DFT results

Formula  Space group  Case  Theory  Remark  Result
LaYPt4Ga4  P4mm  -1% biaxial strain in the (001) plane  PBEsol  doubtful  electronic density of states at the Fermi level N(E_F) 0.618 states/eV per atom
HfPb5C3Ge3  P3m1  at 8 GPa  PBEsol  -  unit cell dimension a 3.421 Å; lattice parameter c 23.80 Å; density 10.11 g cm⁻³; nearest-neighbor distance averaged over all atoms 2.401 Å; minimum distance from Pb to its nearest neighbors 2.171 Å; first-shell Pb bond distance (max.) 2.923 Å